Calculated properties

γ-InSe [R3m], sheet, 2 layers by DFT (LDA) → calculated smallest direct gap 0.932 eV [lab value: bulk InSe (rhombohedral, R3m): smallest direct gap = 1.35 eV]
Hf1 O4 Ti1 [P2_1] by GLLB-SC → calculated smallest direct gap 4.650 eV
Hf1 S1 Se1 [P3m1], 2D slab, 2-layer by DFT-PBEsol → calculated smallest direct gap 1.478 eV
Hf1 O7 Si1 Y2 [Cm], (0 1 0) facet, 9.2 Å thick film by DFT-PBE → calculated smallest direct gap 4.018 eV